First-principles data

r2SCAN+D3(BJ)-ATM predicts that delafossite CuGaO2 has an energy difference ΔE with respect to the P63/mmc phase of -0.06 meV/atom.

MS0 gives NbRu3 [I4/mmm] (remark: doubtful: it includes the strain energy of another functional's geometry) an energy difference ΔE with respect to the P63/mmc phase of 45.37 meV/atom.

PET-MAD-S 1.6 (machine-learned potential) predicts that AsPtSr [I4_1md] has an energy difference ΔE with respect to the P63/mmc phase of -12.96 meV/atom.

vdW-DF-cx gives w-BN (remark: doubtful: it includes the strain energy of another functional's geometry) an energy difference ΔE with respect to the P63/mmc phase of -24.55 meV/atom.

LAK predicts that AuSn [Pm-3m] (remark: doubtful: it includes the strain energy of another functional's geometry) has an energy difference ΔE with respect to the P63/mmc phase of 180.7 meV/atom.

HSE06 hybrid DFT gives CHf2S [R3m] (remark: doubtful: it includes the strain energy of another functional's geometry) an energy difference ΔE with respect to the P63/mmc phase of 11.60 meV/atom.

DFT-LDA gives CMgN2 [I-42d] (remark: doubtful: it includes the strain energy of another functional's geometry) an energy difference ΔE with respect to the P63/mmc phase of 114.4 meV/atom.

WC predicts that Hf2N2S [Immm] (remark: doubtful: it includes the strain energy of another functional's geometry) has an energy difference ΔE with respect to the P63/mmc phase of 72.18 meV/atom.

vdW-DF3-opt2 gives Rh3Sn [Pm-3m] (remark: doubtful: it includes the strain energy of another functional's geometry) an energy difference ΔE with respect to the P63/mmc phase of 22.14 meV/atom.

MS-PBEl gives MoRu3 [Pmm2] (remark: doubtful: it includes the strain energy of another functional's geometry) an energy difference ΔE with respect to the P63/mmc phase of 43.00 meV/atom.

WC gives CHf2Mg [R-3m] (remark: doubtful: it includes the strain energy of another functional's geometry) an energy difference ΔE with respect to the P63/mmc phase of -20.57 meV/atom.

PET-OMat-S (machine-learned potential) predicts that AlNTi2 [R3m] has an energy difference ΔE with respect to the P63/mmc phase of 21.50 meV/atom.

LDA (VWN) gives CGeV2 [C2/m] (remark: doubtful: it includes the strain energy of another functional's geometry) an energy difference ΔE with respect to the P63/mmc phase of 90.92 meV/atom.

PBEsol+SOC gives Sc2SeTe [P-6m2] (remark: doubtful: it includes the strain energy of another functional's geometry) an energy difference ΔE with respect to the P63/mmc phase of 77.83 meV/atom.

DFT-LDA gives Ru3W [Pmmn] (remark: doubtful: it includes the strain energy of another functional's geometry) an energy difference ΔE with respect to the P63/mmc phase of 15.82 meV/atom.

HSE06 hybrid DFT predicts that AlAuNb [P-6m2] (remark: doubtful: it includes the strain energy of another functional's geometry) has an energy difference ΔE with respect to the P63/mmc phase of 36.78 meV/atom.